{"formula": "adsorbed SiI₂N(CH₃)₂ on the silicon-terminated (210) surface of TiSi (indexed with b < c < a)", "xc": "optB88-vdW//rev-vdW-DF2", "remark": "the same calculation in rev-vdW-DF2 missed its lab check; some starts fell apart, so it may be short-lived", "E_f vs. CH₄(g), NH₃(g), SiH₄(g), HI(g) and H₂(g) [eV]": -2.31}
{"formula": "N_O defect in a-Ga-Zn-O (Ga/Zn = 1/2)", "case": "E_F at CBM, vs. ½N₂ and ½O₂, original O-site coordination: 1 Ga (1.85 Å) + 3 Zn (1.97, 2.02, 2.12 Å)", "xc": "HISS", "remark": "a learned potential made the glass; not checked against measurements, and a related check on crystals missed; a single hole may be bound too weakly; one site in one model", "E^f (q = 0) [eV]": 4.91}
{"formula": "Hf/N-terminated HfN(100) with adsorbed HfCl", "xc": "RPBE//rev-vdW-DF2", "remark": "the same calculation in rev-vdW-DF2 missed its lab check", "formation energy referenced to solid Hf and gas-phase HCl and H₂ [eV]": -0.31}
{"formula": "SiF₂N(CH₃)₂ adsorbed at the Si-terminated (011) face of MnP-structured RhSi, with axes b < a < c", "xc": "rev-vdW-DF2", "remark": "this method missed its lab check", "E_f vs. CH₄(g), NH₃(g), SiH₄(g), HF(g) and H₂(g) [eV]": -3.22}
{"formula": "atomic Al adsorbed on Al/Sc-terminated Al3Sc(111) precovered with 9.5 C per nm²", "case": "supercell area of 1.16 nm²", "xc": "RPBE//rev-vdW-DF2", "remark": "the same calculation in rev-vdW-DF2 missed its lab check on clean surfaces; the surface itself rearranges; the layer rearranges into a lower form than its reference; may include a further rebuilding of the surface", "ΔE_f (reference: Al(s)) [eV]": 0.21, "E_ads − E_ads(clean surface), positive if weaker [eV]": 0.11}
{"formula": "Ni(cyclo[CCHCHCHCH])(CH2CHCH2) adsorbed on Ni/Si-terminated NiSi(111)", "xc": "optB88-vdW//rev-vdW-DF2", "remark": "the same calculation in rev-vdW-DF2 missed its lab check", "formation energy referenced to solid Ni and gas-phase CH₄ and H₂ [eV]": 7.02}
{"formula": "fluorine incorporated in place of oxygen in an amorphous oxide of In, Ga and Zn in the atomic ratio 1:2:1", "case": "at an O site with original Ga–O bond lengths of 1.82, 1.85 and 2.09 Å, E_F at the CBM, referenced to ½F₂ and ½O₂", "xc": "HSE06 (relaxed in HSE06)", "remark": "a learned potential made the glass; not checked against measurements; one site in one model", "E^f (q = +1) [eV]": -0.50}
{"formula": "atomic Ru adsorbed on Al-terminated RuAl(100) precovered with 9.3 Al per nm²", "case": "1.07 nm² cell", "xc": "optB88-vdW//rev-vdW-DF2", "remark": "the same calculation in rev-vdW-DF2 missed its lab check on clean surfaces", "ΔE_f (reference: Ru(s)) [eV]": -0.33, "E_ads − E_ads(clean surface), positive if weaker [eV]": -1.70}
{"formula": "cyclic C(CHC)CHCHCHCH adsorbed on the Co(0001) surface", "xc": "RPBE//rev-vdW-DF2", "remark": "the same calculation in rev-vdW-DF2 missed its lab check", "formation energy w.r.t. CH₄(g) + H₂(g) [eV]": 9.70}
{"formula": "self-trapped holes (a peroxide at charge +2) in amorphous In-Ga oxide (In:Ga = 3:1)", "case": "on atoms within a few Å of an O site at the top of the valence band, originally bonded to In at 2.03 Å, In at 2.05 Å, In at 2.21 Å, Fermi level at the conduction band minimum, against the perfect film", "xc": "DD-PBE0", "remark": "a learned potential made the glass; not checked against measurements, and a related check on crystals missed; a single hole may be bound too weakly; one site in one model; a lower form of another sort isn't counted", "E^f (q = +1) [eV]": 1.97}
{"formula": "oxygen vacancy near the a-SiO₂/a-InGaZnO₄ interface (model 2)", "case": "distance to interface 2 = 1.3 Å, in a-InGaZnO₄, neighbors 2 × In, 1 × Zn, E_F − E_VBM(a-InGaZnO₄) = 0, μ from the O₂ molecule", "xc": "HISS", "remark": "one site in one model; a lower structure may be missing; not checked against measurements", "defect formation energy E_f for q = +2 [eV]": -3.02}
{"formula": "interstitial N₂ molecule in 2:1:1 amorphous In-Ga-Zn oxide (ratio In:Ga:Zn)", "case": "vs. gas-phase N₂, Fermi level set to the CB edge, site by a void, relaxed structure for q = 0: N₂ molecule, r(N–Zn) = 2.24 Å at one end, no N–metal bond at the other", "xc": "DD-PBE0", "remark": "a learned potential made the glass; not checked against measurements; without dispersion; one site in one model", "E^f (q = 0) [eV]": 1.58}